First-principles data

crystal & symmetry & system & method & calculated band gap [eV] & experiment \\
\hline
Cu$_{3}$Hf$_{3}$InMg$_{3}$Zn$_{2}$ & Imm2 & - & HSE06 & 0.00 & - \\
rock-salt zinc(II) oxide & - & - & PBEsol+U & 1.20 & ZnO (hexagonal): band gap 3.3 eV (298 K, direct, approximate) \\
CaZn7O8 & P3m1 & +1.5% biaxial strain in the (10-10) plane & PBE0 & 3.42 & - \\
BeCu$_{2}$S$_{3}$SeSn & P1 & at a pressure of 10 GPa & r2SCAN0 & 2.89 & - \\
Li$_{5}$O$_{5}$V & C2/m & - & CAM-B3LYP & 5.93 & - \\
ordered Sn$_{0.375}$Si$_{0.125}$Ge$_{0.5}$ & Amm2 & (100) plane strained biaxially by +1% & rev-vdW-DF2 & 0.00 & - \\
ordered VSe$_{1.5}$Te$_{0.5}$ & P$\bar{6}$m2 & fixed Mo$_{2}$Se$_{3}$Te cell & r2SCAN+D3(BJ) & 0.00 & - \\
Al$_{4}$As$_{3}$InN$_{2}$ & I$\bar{4}$m2 & fixed GaAl$_{4}$N$_{2}$As$_{3}$ cell & HSE06 & 0.00 & - \\
BeCdHgSe$_{3}$ & Cm & - & HISS & 1.80 & - \\
ScAlWO6 & P-31c & - & GW (G0W0 from r2SCAN) & 4.17 & - \\
BaIrO$_{6}$Si & P312 & -1% strain applied along the [11$\bar{2}$0] axis & optB86b-vdW & 0.00 & - \\
C$_{2}$NbTaW$_{2}$ & Pm & - & OFR2 & 0.00 & - \\
GaMgRu & Pmmm & (100) plane strained biaxially by +0.8% & HISS & 0.00 & - \\
corundum-type indium sesquioxide & - & under biaxial strain of +1.5% in the (11$\bar{2}$0) plane, other dimensions fixed & HSE06 & 2.51 & unstrained In2O3 (corundum type, R-3c): band gap 3.0 eV (approximate) \\
ScAl3N4 & Amm2 & +2% biaxial strain in the (010) plane, other dimensions held & GGA-PBEsol & 2.82 & - \\
B2 strontia & - & - & r2SCAN+D3(BJ) & 3.35 & SrO (phase not stated): band gap 5.7 eV (indirect, approximate) \\
Au$_{4}$Ba$_{2}$Ga$_{4}$HfZr & Imm2 & - & BEEF-vdW & 0.00 & - \\
BaCl$_{3}$S$_{3}$Sr$_{2}$Tl$_{3}$ & Cm & (001) plane strained biaxially by -2% & optPBE-vdW & 2.86 & - \\
CSn$_{7}$ & P$\bar{4}$3m & shear strain of +4.5% between the [001] and [110] directions & HSEsol & 0.00 & - \\
BaBrHO & P3m1 & - & r2SCAN+D4 & 4.57 & - \\
Al$_{2}$P$_{4}$SiZn & I$\bar{4}$2m & - & HSE06 & 2.16 & - \\
tetragonal Fr2AsIBr4 & I4mm & - & DD-r2SCANH & 4.36 & - \\
rhombohedral AlGa2Bi2Sb5 & R3m & - & HISS+SOC & 0.00 & - \\
zinc-blende ZnSe & F$\bar{4}$3m & +1.5% strain applied along the [110] axis & HSE06 & 2.37 & unstrained ZnSe (F-43m): band gap 2.7 eV (bulk) \\